First-principles data

Formula  Case  Functional  Remark  Result
a-InGaZnO4 (cooling rate 270 K/ps)  In atom (with a share of the trapped electrons; neighbours O at 2.09, 2.16, 2.18 and 2.19 Å; nearest metal Ga at 2.88 Å; 1.9 Å from the defect) at an O vacancy (charge 0; the missing O was bonded to 2 In, 1 Ga and 1 Zn; nearest metals Ga at 1.6 Å, In at 1.9 Å, Zn at 2.0 Å, In at 2.3 Å and In at 3.6 Å)  DFT-r2SCAN  such values missed their lab check, which had only other elements; a learned potential made the glass  quadrupole coupling C_Q of ¹¹⁵In 138 MHz; field-gradient asymmetry η 0.78
amorphous InGaZnO_x (In/Ga/Zn molar ratio 5/1/6)  In atom (neighbours O at 2.14, 2.18, 2.20, 2.22 and 2.47 Å; H at 1.86 Å; nearest metal Zn at 2.96 Å; 1.86 Å from the defect) at interstitial H (charge -1; as H on metal; nearest metals In at 1.9 Å, Zn at 1.9 Å, Zn at 2.4 Å, In at 2.5 Å and Ga at 3.2 Å)  LAK on r2SCAN geometries  such values missed their lab check, which had only other elements; a learned potential made the glass; usually not the lowest form at this charge  quadrupole coupling C_Q of ¹¹⁵In 236 MHz; field-gradient asymmetry η 0.76
amorphous InGaZnO_x (In/Ga/Zn molar ratio 4/1/1)  In atom (bonded to 4 O at 2.03 to 2.08 Å), melt-quench model no. 1, without defects  LAK on r2SCAN geometries  such values missed their lab check, which had only other elements; a learned potential made the glass  quadrupole coupling C_Q of ¹¹⁵In 125 MHz
In-Ga-O in the amorphous phase (In:Ga at. ratio 3:1)  In atom (bonded to 5 O; 3.42 Å from the defect) at an O vacancy (charge +2; the missing O was bonded to 3 In and 1 Ga; nearest metals Ga at 1.9 Å, In at 2.3 Å, In at 2.5 Å, In at 2.5 Å and In at 3.4 Å)  LAK on r2SCAN geometries  such values missed their lab check, which had only other elements; a learned potential made the glass; includes a lasting rearrangement of the glass  quadrupole coupling C_Q of ¹¹⁵In -190 MHz
In-Ga-O in the amorphous phase (In:Ga at. ratio 1:1)  In atom (bonded to 6 O; 3.26 Å from the defect) at an O vacancy (charge +2; the missing O was bonded to 2 In and 1 Ga; nearest metals In at 2.1 Å, Ga at 2.5 Å, In at 2.6 Å, In at 3.2 Å and In at 3.3 Å)  DFT-r2SCAN  such values missed their lab check, which had only other elements; a learned potential made the glass; includes a lasting rearrangement of the glass  quadrupole coupling C_Q of ¹¹⁵In 206 MHz; field-gradient asymmetry η 0.77
In-Ga-O in the amorphous phase (In:Ga at. ratio 2:1)  In atom (neighbours O at 2.05, 2.17, 2.19, 2.21 and 2.37 Å; H at 1.89 Å; nearest metal Ga at 3.11 Å; 1.89 Å from the defect) at an O vacancy holding two H (charge +2; as one H on metal and a hydroxyl; the missing O was bonded to 3 In and 1 Ga; nearest metals In at 2.1 Å, Ga at 2.1 Å, In at 2.4 Å, In at 2.6 Å and In at 3.3 Å)  HSE06 on r2SCAN geometries  such values missed their lab check, which had only other elements; a learned potential made the glass  quadrupole coupling C_Q of ¹¹⁵In -253 MHz; field-gradient asymmetry η 0.60
amorphous In-Ga-Zn oxide (In:Ga:Zn = 2:1:1)  In atom (bonded to 6 O; 2.56 Å from the defect) at an O vacancy (charge +2; the missing O was bonded to 3 In and 1 Zn; nearest metals In at 2.2 Å, In at 2.6 Å, Zn at 2.7 Å, In at 2.7 Å and In at 3.3 Å)  DFT-r2SCAN  such values missed their lab check, which had only other elements; a learned potential made the glass; includes a lasting rearrangement of the glass  quadrupole coupling C_Q of ¹¹⁵In 257 MHz; field-gradient asymmetry η 0.75
amorphous In-Ga-Zn oxide (In:Ga:Zn = 3:2:1)  In atom (neighbours O at 2.01, 2.05, 2.08 and 2.11 Å; nearest metal Ga at 3.21 Å; 2.72 Å from the defect) at an O vacancy (charge +2; the missing O was bonded to 4 In; nearest metals In at 2.4 Å, In at 2.6 Å, In at 2.6 Å, In at 2.7 Å and Ga at 3.8 Å)  HSE06 on r2SCAN geometries  such values missed their lab check, which had only other elements; a learned potential made the glass; the sign means little, as η is near 1  quadrupole coupling C_Q of ¹¹⁵In 330 MHz; field-gradient asymmetry η 0.95
In-Zn-O in the amorphous phase (In:Zn at. ratio 5:1)  In atom (bonded to 6 O; 2.88 Å from the defect) at interstitial H (charge -1; as a hydroxyl; nearest metals In at 2.7 Å, In at 2.8 Å, In at 2.8 Å, In at 2.8 Å and In at 2.9 Å)  DFT-r2SCAN  such values missed their lab check, which had only other elements; a learned potential made the glass; metals trap two of the electrons, and in HSE06 such forms are almost never as stable as charge +1; includes a lasting rearrangement of the glass  quadrupole coupling C_Q of ¹¹⁵In 290 MHz; field-gradient asymmetry η 0.70
amorphous InGaZnO_x (In/Ga/Zn molar ratio 2/2/1)  In atom (bonded to 5 O at 2.10 to 2.15 Å), melt-quench model no. 4, without defects  DFT-r2SCAN  such values missed their lab check, which had only other elements; a learned potential made the glass  quadrupole coupling C_Q of ¹¹⁵In 235 MHz; field-gradient asymmetry η 0.61
amorphous InGaZnO_x (In/Ga/Zn molar ratio 2/1/3)  In atom (bonded to 6 O; 3.68 Å from the defect) at interstitial H (charge -1; as H on metal; nearest metals Zn at 1.6 Å, Zn at 1.7 Å, In at 2.9 Å, In at 3.1 Å and Zn at 3.3 Å)  HSE06 on r2SCAN geometries  such values missed their lab check, which had only other elements; a learned potential made the glass; usually not the lowest form at this charge; the sign means little, as η is near 1  quadrupole coupling C_Q of ¹¹⁵In -172 MHz
amorphous InGaZnO_x (In/Ga/Zn molar ratio 2/1/2)  In atom (bonded to 6 O; 3.83 Å from the defect) at an O vacancy holding two H (charge +2; as one H on metal and a hydroxyl; the missing O was bonded to 2 In, 1 Ga and 1 Zn; nearest metals Zn at 1.9 Å, In at 2.2 Å, Ga at 2.4 Å, In at 2.6 Å and Zn at 3.2 Å)  LAK on r2SCAN geometries  such values missed their lab check, which had only other elements; a learned potential made the glass  quadrupole coupling C_Q of ¹¹⁵In 200 MHz
In-Zn-O in the amorphous phase (In:Zn at. ratio 1:1)  In atom (bonded to 5 O at 2.08 to 2.14 Å), melt-quench model no. 1, without defects  r2SCAN with semicore states  such values missed their lab check, which had only other elements; a learned potential made the glass  quadrupole coupling C_Q of ¹¹⁵In 168 MHz
In-Zn-O in the amorphous phase (In:Zn at. ratio 1:2)  In atom (bonded to 5 O; 2.23 Å from the defect) at an O vacancy (charge +2; the missing O was bonded to 2 In and 2 Zn; nearest metals In at 2.2 Å, Zn at 2.3 Å, Zn at 2.4 Å, In at 2.6 Å and Zn at 3.4 Å)  HSE06 on r2SCAN geometries  such values missed their lab check, which had only other elements; a learned potential made the glass; includes a lasting rearrangement of the glass  quadrupole coupling C_Q of ¹¹⁵In -199 MHz
amorphous InGaZnO_x (In/Ga/Zn molar ratio 1/2/1)  In atom (bonded to 6 O; 3.18 Å from the defect) at an O vacancy holding one H (charge -1; as H on metal; the missing O was bonded to 1 In, 2 Ga and 1 Zn; nearest metals Ga at 1.8 Å, In at 2.0 Å, In at 2.2 Å, Zn at 2.5 Å and In at 3.2 Å)  HSE06 on r2SCAN geometries  such values missed their lab check, which had only other elements; a learned potential made the glass; the structure isn't a minimum in HSE06; metals trap two of the electrons, and in HSE06 such forms are almost never as stable as charge +1  quadrupole coupling C_Q of ¹¹⁵In -277 MHz
amorphous InGaZnO_x (In/Ga/Zn molar ratio 1/3/2)  In atom (bonded to 5 O at 2.05 to 2.35 Å), melt-quench model no. 4, without defects  DFT-r2SCAN  such values missed their lab check, which had only other elements; a learned potential made the glass  quadrupole coupling C_Q of ¹¹⁵In 186 MHz; field-gradient asymmetry η 0.71